Computed values

Task: estimate the DFT-r2SCAN result for SrHfN₂ (space group Pna2₁, no. 33).
Answer: magnetic moment per atom 0.00 μB/atom

Task: estimate the DFT-r2SCAN result for NaSc6Hf7N14 (space group R-3).
Answer: magnetic moment per atom 0.00 μB/atom

Task: estimate the DFT-HSE06 result for CaFe₃Ti₄O₁₂ (space group Im3̄, no. 204) (remark: the magnetic order is undecided).
Answer: magnetic moment per atom 0.00 μB/atom

Q: What does r2SCAN+rVV10 give for Cs₂PrTe₂I (space group P3̄m1, no. 164) (remark: 4f moments left out)?
A: The magnetic moment per atom is 0.00 μB/atom.

Q: What does DFT-r2SCAN give for K₃Sc₃PoSe₅ (space group P6̄2m, no. 189)?
A: The magnetic moment per atom is 0.00 μB/atom.

Q: What does DFT-r2SCAN give for TiFeCo2Sb2 (space group P-4m2)?
A: The magnetic moment per atom is 0.67 μB/atom.

Q: What does DFT-r2SCAN give for PbLu₆Y₅O₁₈ (space group Pm, no. 6)?
A: The magnetic moment per atom is 0.00 μB/atom.

Q: What does r2SCANh give for Na2Ba7Si2S7 (space group P21/m)?
A: The magnetic moment per atom is 0.00 μB/atom.

Task: estimate the r2SCAN+U result for In₂V₂O₇ (space group Fd3̄m, no. 227).
Answer: magnetic moment per atom 0.18 μB/atom

Task: estimate the HSE06+D3 result for InSe (space group R3m).
Answer: magnetic moment per atom 0.00 μB/atom

Q: What does DFT-r2SCAN give for AuMo2CO2 (space group P-6m2)?
A: The magnetic moment per atom is 0.00 μB/atom.

Task: estimate the DFT-r2SCAN result for TlScO₃ (space group R3c, no. 161).
Answer: magnetic moment per atom 0.00 μB/atom

Q: What does DFT-r2SCAN give for WFePt₂ (space group P4/mmm, no. 123)?
A: The magnetic moment per atom is 0.00 μB/atom.

Q: What does r2SCAN+rVV10 give for BaLa₂GeSe₂ (space group P3̄m1, no. 164)?
A: The magnetic moment per atom is 0.00 μB/atom.

Q: What does DFT-r2SCAN give for ZrZn₃ (space group Pm3̄m, no. 221)?
A: The magnetic moment per atom is 0.00 μB/atom.

Task: estimate the DFT-r2SCAN result for Cr₂B₃ (space group Cmcm, no. 63).
Answer: magnetic moment per atom 0.00 μB/atom

Task: estimate the DFT-HSE06 result for Zn₂Mn₃O₈ (space group P6₃mc, no. 186) (remark: the magnetic order is undecided).
Answer: magnetic moment per atom 0.69 μB/atom

Q: What does DFT-r2SCAN give for Hf₄CuAu₃ (space group Pmm2, no. 25) (remark: the magnetic order is undecided)?
A: The magnetic moment per atom is 0.29 μB/atom.

Q: What does r2SCAN+rVV10 give for MgZnGa₂Al₂Te₂Se₆ (space group P1, no. 1)?
A: The magnetic moment per atom is 0.00 μB/atom.

Task: estimate the DFT-HSE06 result for Rb₂MgSnO₄ (space group I4̄, no. 82).
Answer: magnetic moment per atom 0.00 μB/atom

Task: estimate the r2SCAN+rVV10 result for actinium oxide (space group Pnma, no. 62).
Answer: magnetic moment per atom 0.00 μB/atom

Task: estimate the r2SCAN+rVV10 result for CdP₂O₄F₄ (space group P2/c, no. 13).
Answer: magnetic moment per atom 0.00 μB/atom

Task: estimate the DFT-HSE06 result for Sr3Al2Hf2SiO12 (space group I41/acd).
Answer: magnetic moment per atom 0.00 μB/atom

Task: estimate the r2SCAN+rVV10 result for OsInGaAl (space group Pmn2₁, no. 31).
Answer: magnetic moment per atom 0.00 μB/atom

Q: What does r2SCAN+U give for Mn₃₅Sb₂O₄₀ (space group P1̄, no. 2)?
A: The magnetic moment per atom is 0.06 μB/atom.

Task: estimate the r2SCAN+rVV10 result for Al₂Ti₃Se₈Br₂ (space group R3̄m, no. 166).
Answer: magnetic moment per atom 0.00 μB/atom

Task: estimate the r2SCAN+rVV10 result for Rb₃NbTeS₃ (space group Pnma, no. 62).
Answer: magnetic moment per atom 0.00 μB/atom

Task: estimate the DFT-PBEsol result for TiCr4As3S (space group C2/m).
Answer: magnetic moment per atom 0.00 μB/atom

Q: What does DFT-r2SCAN give for Sm₂HfN₃ (space group C2/c, no. 15) (remark: 4f moments left out)?
A: The magnetic moment per atom is 0.00 μB/atom.

Task: estimate the PBE0 result for La₂MgSnO₆ (space group P2₁/c, no. 14).
Answer: magnetic moment per atom 0.00 μB/atom

Q: What does DFT-r2SCAN give for Mg₇Be₁₆N₁₅ (space group C2/m, no. 12)?
A: The magnetic moment per atom is 0.00 μB/atom.

Q: What does DFT-r2SCAN give for ScNbFeAl₃ (space group Cm, no. 8) (remark: the magnetic order is undecided)?
A: The magnetic moment per atom is 0.00 μB/atom.